First-principles data

With DFT-r2SCAN, we obtain for MnFe(CO3)2 [P2/c] a largest atomic moment of 4.24 μB, a magnetisation of 0.00 T and a lead of parallel spins over the best other order of -19 meV per magnetic atom.
With DFT-r2SCAN, we obtain for W2Mg2Li2O9 [#165] a volume of 10.4 Å³/atom.